First-principles data

Calculations on YP2O6F [No. 63] with HSE06 hybrid DFT yield a theoretical band gap of 7.34 eV. With r2SCAN meta-GGA, we obtain for KCsO [No. 216] a theoretical band gap of 2.03 eV. Calculations on InLiK2As2 [No. 64] with HSE06 hybrid DFT yield a theoretical band gap of 1.35 eV. Calculations on GaLiTeS [No. 33] with HSE06 hybrid DFT yield a theoretical band gap of 3.25 eV.